When an O atom (bonded to 1 In, 1 Ga and 1 Zn at 1.89 to 2.09 Å) in amorphous In-Ga-Zn-O (In:Ga:Zn = 4:1:1) (non-defective cell, melt-quench realization 1) is calculated with HSE06 on r2SCAN geometries (remark: such values missed their lab check; a learned potential made the glass), the quadrupole coupling C_Q of ¹⁷O is 4.74 MHz.
When an O atom (bonded to 1 In, 1 Ga and 1 Zn; 2.90 Å from the defect) at interstitial H (charge -1; as H on metal; nearest metals In at 1.8 Å, In at 2.0 Å, In at 3.3 Å, Zn at 3.4 Å and Ga at 3.4 Å) in reduced-density amorphous InGaZnO$_4$ (ρ = 5.53 g cm⁻³) is calculated with LAK on r2SCAN geometries (remark: such values missed their lab check; a learned potential made the glass; usually not the lowest form at this charge; the sign means little, as η is near 1), the quadrupole coupling C_Q of ¹⁷O is -2.53 MHz.
We ran LAK on r2SCAN geometries on an O atom (bonded to 3 In; 2.79 Å from the defect) at interstitial H (charge -1; as a hydroxyl; nearest metals In at 2.6 Å, In at 2.7 Å, In at 2.7 Å, In at 3.2 Å and In at 3.2 Å) in In$_2$O$_3$ in the amorphous phase (remark: such values missed their lab check; a learned potential made the glass; it may ionize in a larger cell; metals trap two of the electrons, and in HSE06 such forms are almost never as stable as charge +1; includes a lasting rearrangement of the glass) and found that its quadrupole coupling C_Q of ¹⁷O is 3.93 MHz.
When an O atom (bonded to 2 In, 1 Ga and 1 Zn at 1.89 to 2.37 Å) in amorphous In-Ga-Zn oxide (In:Ga:Zn = 2:1:1) (defect-free, quenched sample 5) is calculated with LAK on r2SCAN geometries (remark: such values missed their lab check; a learned potential made the glass), the quadrupole coupling C_Q of ¹⁷O is 3.10 MHz.
We ran HSE06 on r2SCAN geometries on an O atom (bonded to 2 In, 1 Ga and 1 Zn; 2.64 Å from the defect) at an O vacancy (charge +2; the missing O was bonded to 2 In, 1 Ga and 1 Zn; nearest metals Zn at 2.0 Å, In at 2.2 Å, Ga at 2.3 Å, In at 2.6 Å and Zn at 3.1 Å) in amorphous In-Ga-Zn-O (In:Ga:Zn = 4:2:3) (remark: such values missed their lab check; a learned potential made the glass; the sign means little, as η is near 1) and found that its quadrupole coupling C_Q of ¹⁷O is -1.62 MHz.
We ran r2SCAN with semicore states on an O atom (bonded to 2 In and 2 Zn at 1.96 to 2.18 Å) in amorphous In-Ga-Zn oxide (In:Ga:Zn = 3:1:1) (defect-free, quenched sample 4) (remark: such values missed their lab check; a learned potential made the glass) and found that its quadrupole coupling C_Q of ¹⁷O is 1.92 MHz.
When an O atom (bonded to 3 Ga at 1.85 to 1.94 Å) in amorphous In-Ga-Zn-O (In:Ga:Zn = 1:3:2) (non-defective cell, melt-quench realization 5) is calculated with DFT-r2SCAN (remark: such values missed their lab check; a learned potential made the glass), the quadrupole coupling C_Q of ¹⁷O is 5.03 MHz and the field-gradient asymmetry η is 0.26.
We ran DFT-r2SCAN on an O atom (bonded to 1 Ga and 3 Zn; to 1 Ga and 2 Zn without the defect; 3.94 Å from the defect) at an O vacancy (charge +2; the missing O was bonded to 4 Zn; nearest metals Zn at 2.1 Å, Zn at 2.4 Å, Zn at 2.5 Å, Zn at 2.9 Å and Ga at 3.0 Å) in amorphous Ga-Zn oxide (Ga:Zn = 1:2) (remark: such values missed their lab check; a learned potential made the glass; includes a lasting rearrangement of the glass) and found that its quadrupole coupling C_Q of ¹⁷O is -2.67 MHz and its field-gradient asymmetry η is 0.83.
We ran LAK on r2SCAN geometries on an O atom (bonded to 2 In, 1 Ga and 1 Zn at 1.93 to 2.24 Å) in amorphous In-Ga-Zn-O (In:Ga:Zn = 2:2:1) (non-defective cell, melt-quench realization 6) (remark: such values missed their lab check; a learned potential made the glass) and found that its quadrupole coupling C_Q of ¹⁷O is -2.69 MHz.
When an O atom (bonded to 1 In, 1 Ga and 2 Zn; 3.42 Å from the defect) at an O vacancy (charge +2; the missing O was bonded to 1 In, 1 Ga and 2 Zn; nearest metals Zn at 2.3 Å, In at 2.7 Å, Zn at 2.7 Å, Ga at 2.9 Å and Ga at 3.3 Å) in amorphous In-Ga-Zn-O (In:Ga:Zn = 3:1:2) is calculated with HSE06 on r2SCAN geometries (remark: such values missed their lab check; a learned potential made the glass), the quadrupole coupling C_Q of ¹⁷O is -2.65 MHz.
When an O atom (bonded to 3 Ga at 1.82 to 1.98 Å) (the higher in coupling of 2 such) in amorphous Ga2O3 (defect-free, quenched sample 4) is calculated with LAK on r2SCAN geometries (remark: such values missed their lab check; a learned potential made the glass), the quadrupole coupling C_Q of ¹⁷O is 5.07 MHz.
When an O atom (bonded to 4 Zn at 1.95 to 2.06 Å) in a-GaZnO (Ga:Zn = 1:5) (non-defective cell, melt-quench realization 2) is calculated with DFT-r2SCAN (remark: such values missed their lab check; a learned potential made the glass), the quadrupole coupling C_Q of ¹⁷O is 1.54 MHz and the field-gradient asymmetry η is 0.41.
We ran LAK on r2SCAN geometries on an O atom (bonded to 2 Ga and 1 Zn; to 2 Ga and 2 Zn without the defect; 2.90 Å from the defect) at interstitial H (charge +1; as a hydroxyl; nearest metals Ga at 2.2 Å, Ga at 2.3 Å, Ga at 2.6 Å, Ga at 2.8 Å and Ga at 3.4 Å) in a-GaZnO (Ga:Zn = 2:1) (remark: such values missed their lab check; a learned potential made the glass) and found that its quadrupole coupling C_Q of ¹⁷O is 5.26 MHz.
We ran DFT-r2SCAN on an O atom (bonded to 2 Ga and 1 Zn; 2.74 Å from the defect) at an O vacancy (charge 0; the missing O was bonded to 1 Ga and 3 Zn; nearest metals Ga at 1.6 Å, Zn at 1.6 Å, Zn at 1.9 Å, Zn at 2.5 Å and Zn at 3.3 Å) in amorphous In-Ga-Zn-O (In:Ga:Zn = 1:3:6) (remark: such values missed their lab check; a learned potential made the glass; the sign means little, as η is near 1) and found that its quadrupole coupling C_Q of ¹⁷O is 4.61 MHz and its field-gradient asymmetry η is 0.96.
When an O atom (bonded to 2 In and 2 Zn; 3.10 Å from the defect) (the higher in coupling of 2 such) at an O vacancy (charge 0; the missing O was bonded to 3 In and 1 Zn; nearest metals Zn at 1.6 Å, In at 2.0 Å, In at 2.2 Å, In at 2.4 Å and In at 3.6 Å) in amorphous In-Ga-Zn-O (In:Ga:Zn = 5:1:3) is calculated with HSE06 on r2SCAN geometries (remark: such values missed their lab check; a learned potential made the glass; it may ionize in a larger cell; the sign means little, as η is near 1), the quadrupole coupling C_Q of ¹⁷O is 2.35 MHz.